Simulation summary

amorphous ternary oxide containing gallium and zinc in a mole ratio of 1 to 1, O atom (bonded to 1 Ga and 2 Zn; 3.48 Å from the defect) at an O vacancy with one H 4.0 Å away (charge -1; as H on metal; the missing O was bonded to 2 Ga and 2 Zn; the metals nearest to the vacant site are Ga at 1.3 Å, Zn at 1.8 Å, Zn at 2.1 Å, Zn at 3.2 Å and Zn at 3.4 Å) | r2SCAN (remark: not checked against measurements; a learned potential made the glass; metals trap two of the electrons; without the cell's charged background, about 0.2 eV higher per unit of positive charge; with the core hole its sign may differ) | initial-state ΔBE(O 1s) vs. the O mean in the defect-free film -0.68 eV | initial-state O 1s core-level binding energy shift relative to the same atom in the defect-free structure -0.17 eV
adsorbate-free Ir(111) surface, ordered monolayer of the carboxylic acid C12H24O2 (R-COOH → RCOO* + ½ H2, R = undecyl), 3.93 molecules per square nanometre, with 1 in the computational cell | rev-vdW-DF2 (remark: not checked against measurements) | work function of the surface without the monolayer 5.78 eV
clean (0001) surface of hexagonal La$_2$O$_3$, surface O atom (bonded to 3 La, and to C of the adsorbate; 0.4 Å above the adsorbate-free surface's top heavy atom) beside intact adsorbed acetylacetone (enol), adsorbate coverage of 0.83 per nm² | r²SCAN ΔSCF on r²SCAN+rVV10 geometries (remark: its lab check passed, but had no case like this; the substrate's O line converged slowly; at best metastable, as a reacted form is lower; a little less sure, as it converged slowly) | ΔBE(O 1s) vs. the substrate peak 2.03 eV | core-hole screening contribution to the O 1s BE shift relative to the substrate signal 0.76 eV
a-As$_2$Se$_3$, reaction As-As + H2 → As-H + H-As of one molecule with one As-As bond, at one 2.54 Å bond picked for a low transition state, with the attacked As bonded to 2 Se and 1 As, and the leaving As to 2 Se and 1 As at angles of 84° and 99° to the bond, with the molecule beside it, before it reacts | r²SCAN+rVV10 (remark: a learned potential made the glass) | As–As distance between the attacked center and the leaving atom 2.53 Å | interatomic distance from the attacked As center to the attacking H of the reacting molecule 6.16 Å | interatomic distance between the reacting molecule's attacking H and the migrating H 0.75 Å | leaving As–transferred H separation 4.67 Å
alpha-Al2O3 (R-3c), interstitial Pt, charge -1, spin 1/2, about C1 symmetry, nucleus: Al with 5 O at 1.79 to 2.07 Å, 2.31 Å from the atom with the most spin | HSE06 (remark: this charge is never the stable one) | ²⁷Al C$_Q$ -11.4 MHz | quadrupolar asymmetry parameter η$_Q$ 0.57 | spin density integrated over the atom's Voronoi cell 0.048 electrons | s contribution to the site's PAW-sphere spin magnetisation 0.012 electrons | local p-channel spin population (PAW-sphere projection) 0.012 electrons | d contribution to the site's PAW-sphere spin magnetisation 0.004 electrons
tetragonal ZrO$_2$ (P42/nmc) with cation sites 3.12% occupied by Ca and O sites 1.56% vacant for compensation and 3.12% vacant uncompensated, zero external stress, random alloy modelled by one Zr$_{31}$CaO$_{61}$ SQS | PBEsol (remark: the same calculation in r2SCAN+rVV10 missed its lab check) | total energy difference with respect to the polar Pca2_1 polymorph 7.8 meV per formula unit
a-InGaZnO$_4$ obtained at a quenching rate of 3 K ps⁻¹, O atom (neighbours Ga at 1.83 Å (which has 4 O), Zn at 1.97 Å (5 O), In at 2.15 Å (5 O)), no defects, quench #6, broadening = 1 eV, energy calibrated to expt. ZnO peak | LAK with a full core hole on r²SCAN geometries (remark: such values missed their lab check; a learned potential made the glass) | photon energy at which the O K-edge absorption cross section first reaches 0.25 Mb 532.01 eV | intensity-weighted mean energy of the O K-edge absorption (528–548 eV) 538.47 eV | X-ray absorption peak energy E$_p$ (O K edge, 1st of 2 peaks) 535.3 eV | O K-edge XAS peak position (peak 2 of 2) 543.1 eV
isolated Co adatom on Al(111) | transition-state theory on RPBE with r²SCAN+rVV10's prefactor (remark: the same calculation in r2SCAN+rVV10 missed its lab check on barriers; the adatom is metastable, as it's lower once it enters or rearranges the surface; functionals disagree on its spin; the prefactor is assumed, and may be tenfold off; only a scale, as the barrier is under 3 kT) | per-path rate constant for adatom exchange with a surface atom at 250 °C 2.1e+11 s⁻¹ | per-path rate constant for adatom exchange with a surface atom at 400 °C 3.9e+11 s⁻¹
4H-SiC (No. 186), complex of N substituting for C and Mg substituting for Si, 4H polytype, charge +1, spin 1, on the hexagonal site of C and the quasi-cubic site of Si, about Cs symmetry, nucleus: C with 4 Si at 1.88 to 1.90 Å, 2.9 Å from the atom with the most spin, mean of 2 alike | HSE06 | smallest-magnitude principal component of the carbon-13 HFC tensor 1.81 MHz | ¹³C hyperfine tensor eigenvalue with the second-largest absolute value 2.00 MHz | largest-magnitude principal value of the ¹³C hyperfine tensor 11.1 MHz | core spin-polarisation contribution to the ¹³C Fermi contact term -3.42 MHz
SiH$_3$ on the Si-terminated IrSi(011) surface (axes b < a < c) with a precoverage of 7.6 Si per nm², periodic surface cell of 1.57 square nanometres | r²SCAN+rVV10//rev-vdW-DF2 (remark: the same calculation in rev-vdW-DF2 missed its lab check on clean surfaces; an adsorbed state may be short-lived) | change in E$_{ads}$ with respect to the pristine surface (positive = less strongly bound) 0.85 eV
MFM capacitor at V = 0 (film: Pca21 HfO$_2$ (111), both electrodes: Ru (0001)), 6 cation planes thick, hcp Ru strained to fit the film, abrupt single-domain model, polarization counted from cubic fluorite, with 1/2 N added for each outermost cation at its top interface, at the top electrode | r²SCAN+rVV10 (remark: this method missed its lab check; includes any change in the interface's bonding) | ΔΦ$_B$ for electrons (P away from electrode − P toward electrode) -0.02 eV | effective screening length -0.003 Å
gaseous Se(NCO)2, name: bis(isocyanato)selenium | G0W0@ωB97X-D3(BJ)//ωB97X-D3(BJ) | binding energy of occupied level 1 counted down from the HOMO, degenerate levels counted once 9.3 eV | binding energy of occupied level 2 counted down from the HOMO, degenerate levels counted once 11.5 eV | binding energy of occupied level 3 counted down from the HOMO, degenerate levels counted once 11.7 eV | binding energy of occupied level 4 counted down from the HOMO, degenerate levels counted once 12.8 eV | binding energy of occupied level 5 counted down from the HOMO, degenerate levels counted once 13.2 eV | binding energy of occupied level 6 counted down from the HOMO, degenerate levels counted once 15.2 eV
amorphous ternary oxide containing gallium and zinc in a mole ratio of 5 to 1, O atom (bonded to 3 Ga and 1 Zn; to 2 Ga and 1 Zn without the defect; 3.37 Å from the defect) at interstitial H (charge +1; as a hydroxyl; nearest metals Ga at 2.3 Å, Ga at 2.8 Å, Ga at 2.9 Å, Zn at 2.9 Å and Ga at 3.1 Å) | LAK on r²SCAN geometries (remark: such values missed their lab check; a learned potential made the glass) | ¹⁷O quadrupolar coupling constant C_Q -2.89 MHz
MoC (No. 187), Zn substituting for Mo, chemical-potential range limited by precipitation of the pure elements or by vacancies forming spontaneously, without other compounds as competing phases | optB86b-vdW on r²SCAN geometries (remark: not checked against measurements) | heat of solution of bulk zinc at the Mo-rich limit 4.21 eV | heat of solution of bulk zinc at the C-rich limit 3.76 eV
2H-WSe$_2$, complex of a H interstitial defect and Cl substituting for Se, 2H polytype, at the measured lattice, charge 0, Cs symmetry, atom: the defect's H, with 1 W and 1 Cl as neighbours | r2SCAN | angle at the hydrogen atom between its bonds to W and Cl 160 °
amorphous In-Ga-Zn-O (In:Ga:Zn = 10:1:1), O atom (bonded to 3 In; 3.56 Å from the defect) at interstitial H (charge -1; as H on metal; nearest metals Zn at 1.9 Å, Ga at 2.0 Å, In at 2.1 Å, In at 3.1 Å and In at 3.1 Å) | LAK on r²SCAN geometries (remark: such values missed their lab check; a learned potential made the glass; usually not the lowest form at this charge) | ¹⁷O quadrupolar coupling constant C_Q 4.94 MHz
wurtzite AlN, complex of Ti substituting for Al and Mg substituting for Al, energetically preferred configuration in each charge state | HSEsol (remark: not checked against measurements) | ΔV$_{rel}$ (q = +1, E$_F$ = E$_V$) 7.6 Å^3 | Ω$_{rel}$ for q = +1 with E$_F$ at the conduction-band minimum 14.4 Å^3 | change in formation energy per unit tensile biaxial strain in the (001) plane for charge state +1 with the Fermi level at the valence band maximum -147 meV/% | lowest slope of formation energy vs. tensile strain among defect orientations, uniaxial stress along [100], charge +1, Fermi level at the valence band maximum -53 meV/% | maximum strain derivative of the defect formation energy over orientations, uniaxial tension along [100], charge state +1, Fermi level at the VBM -51 meV/%
Ni (No. 225), kink in the A-type step on the (111) surface, derived from the unreconstructed high-index (9 7 13) face with one kink every 6.1 Å and 8.2 Å wide terraces | RPBE on rescaled PBEsol geometries (remark: the same calculation in r2SCAN+rVV10 missed its lab check) | E$_{kink}$ 151 meV | average distance between independent, thermally generated kinks as estimated at 25 °C 44 nm | average distance between independent, thermally generated kinks as estimated at 200 °C 5.2 nm | average distance between independent, thermally generated kinks as estimated at 400 °C 1.9 nm
Si(100)-(2×1) with the dangling bond of every dimer atom saturated by one Br, C atom (in CH3; bonded to 3 H, and to Si of the surface) of reacted InMe3 (split into C2H6BrIn (with Br from the slab, with no bond to the surface) and CH3 (on Si)), adsorbate coverage of 0.85 per nm² | r²SCAN on r²SCAN+rVV10 geometries (remark: other products may be lower) | ground-state Bader charge of C -0.73 e | final-state Bader charge of C, including the core-hole charge -1.46 e | Bader electrons gained by the adsorbate upon core-hole creation (overestimates the charge transfer) 0.31
clean bixbyite-type Y$_2$O$_3$(111), etch step Cl2(g) → Cl (on 1 O) + Cl (on 3 Y) (Cl2 breaking its Cl-Cl bond), lateral cell size: 1.94 nm² | r²SCAN+rVV10 (remark: not checked against measurements) | ΔE$_{min}$ of the same dissociation, separated reactants → lowest product found, any bonding -2.71 eV
unsupported (-111) nanosheet comprising 6 cationic layers of m-HfO$_2$ (P21/c), 2 H$_2$O per face per 44 Å² cell, with 2 Gd substituting Hf and 1 O vacancy in the same cell, dopants in cation layer 2 | LDA on r²SCAN+rVV10 geometries (remark: not checked against measurements) | solution energy with chemical potentials set by bixbyite-type Gd$_2$O$_3$ and m-HfO$_2$ 0.391 eV per Gd
NbB$_2$ (No. 191), Zn substituting for Nb | PBEsol on r²SCAN geometries (remark: not checked against measurements) | heat of solution of zinc (references: bulk Zn and bulk Nb) 3.26 eV
amorphous La2Hf2O7, reaction La-O + HF → La-F + H-O of one molecule with one La-O bond, at one 2.58 Å bond picked as typical, with the attacked La bonded to 9 O, and the leaving O to 2 Hf and 2 La at angles of 92°, 98° and 140° to the bond, in the product | r²SCAN+rVV10 (remark: a learned potential made the glass; other bonds change too; the molecule falls apart with no barrier; the attacked bond doesn't fully break) | q$_{Bader}$(attacked La) 2.23 e | net atomic charge of the leaving O from Bader analysis -1.37 e | net Bader charge on the reacting molecule's F -0.80 e | net Bader charge on the transferring H 0.63 e
V_O near the a-HfO$_2$/a-Al$_2$O$_3$ interface, with the Fermi level at the a-HfO$_2$ VBM and O$_2$ molecules as reference state, 5.0 Å into a-Al$_2$O$_3$ from interface 1, 3 aluminum neighbors | HISS (remark: one site in one model; not converged with the cell's size; not checked against measurements) | E$_{form}$(q = 0) 7.24 eV